PBEsol on r2SCAN+rVV10 geometries gives a freestanding HfO2 membrane with (101) faces and 6 cation layers, derived from the tetragonal P42/nmc polymorph (indexed on a 3.6 × 3.6 × 5.2 Å cell, 1×2 cell, bare, doped with 2 Al for Hf and 1 O vacancy per 89 Å² cell, dopants in the middle layers) (remark: not checked against measurements; the doped film is only metastable) a solution energy relative to corundum and monoclinic HfO2 of 0.775 eV per Al and a vacuum-level step change abs(ΔE_vac(doped) − ΔE_vac(undoped)) of 0.18 eV. LDA on r2SCAN+rVV10 geometries gives a freestanding ZrO2 membrane with (001) faces and 6 cation layers, derived from the polar oIII polymorph (Pca2_1) (polar axis c, 1×2 cell, with 2 × (OH⁻ added on the positive face and H⁺ added on the negative face), doped with 1 Al for Zr and 1 interstitial H per 53 Å² cell, dopants in the outermost cation layer at the polarization's negative face) (remark: not checked against measurements) an energy of solution of aluminum from corundum and H2O, forming monoclinic ZrO2 of -0.925 eV per Al.